1. Co2NiAl3(11-20) surface in P3m1, #156, t_film = 6.7 Å: DFT-HSE06 density of states within about 0.2 eV of the Fermi level 0.243 states/eV per atom, spin polarisation near the Fermi level -10.79 %, largest spin moment on one atom 1.992 μB
2. V4NiGa(100) surface in Cmmm, #65, t_film = 7.8 Å: DFT-r2SCAN density of states within about 0.2 eV of the Fermi level 0.973 states/eV per atom
3. WRu6Al5(010) surface in Cmmm, #65, t_film = 6.3 Å: DFT-PBEsol density of states within about 0.2 eV of the Fermi level 0.774 states/eV per atom
4. Zr3Ti3Ge2Si(10-10) surface in P-62m, #189, t_film = 18.2 Å: DFT-HSE06 density of states within about 0.2 eV of the Fermi level 0.493 states/eV per atom
5. SrAu5Zn(100) surface in I-4m2, #119, t_film = 3.6 Å: DFT-r2SCAN density of states within about 0.2 eV of the Fermi level 0.332 states/eV per atom
6. La2SbSe in R-3m, (11-20) surface, 8.9 Å film: vdW-DF-cx density of states within about 0.2 eV of the Fermi level 0.522 states/eV per atom
7. AuAg in P-3m1, (0001) surface, 9.5 Å film: DFT-r2SCAN density of states within about 0.2 eV of the Fermi level 0.266 states/eV per atom
8. HfTiSi in Pnma, (010) surface, 5.5 Å film: optB88-vdW density of states within about 0.2 eV of the Fermi level 1.097 states/eV per atom
9. Sc6C2Bi3(101) surface in I4/mmm, #139, t_film = 4.3 Å: DFT-HSE06 density of states within about 0.2 eV of the Fermi level 0.667 states/eV per atom
10. In3Sb2 in P-3m1, (10-10) surface, 17.0 Å film: r²SCAN+SOC density of states within about 0.2 eV of the Fermi level 0.211 states/eV per atom
11. Ag2In3 in C2/m: HSEsol density of states within about 0.2 eV of the Fermi level 0.321 states/eV per atom
12. Mo2Ru5 in R-3m: DFT (LDA) density of states within about 0.2 eV of the Fermi level 1.169 states/eV per atom
13. CoAuIn in P3m1, #156: DFT-r2SCAN density of states within about 0.2 eV of the Fermi level 0.640 states/eV per atom, spin polarisation near the Fermi level -58.90 %, largest spin moment on one atom 1.544 μB
14. ZrCo4P2(001) surface in P42/mnm, #136, t_film = 7.0 Å: DFT-PBEsol density of states within about 0.2 eV of the Fermi level 1.234 states/eV per atom, spin polarisation near the Fermi level -34.55 %, largest spin moment on one atom 1.012 μB
15. PdPtGe(100) surface in P4/nmm, #129, t_film = 7.7 Å: DFT-PBEsol density of states within about 0.2 eV of the Fermi level 0.424 states/eV per atom
16. Zr4Sb2AsP in P-3m1: SOGGA density of states within about 0.2 eV of the Fermi level 0.243 states/eV per atom